Computed values

C3GeSi3Sn (P1)
functional: rMS-RPBEl
N(E) within ~0.4 eV of E_F: 0.134 states/eV per atom